Computed values

r²SCAN run on Al4CrO5(OH)5 (Cm) finished: density = 3.36 g/cm³, energy above competing phases = 22 meV/atom, cohesive energy = 5.26 eV/atom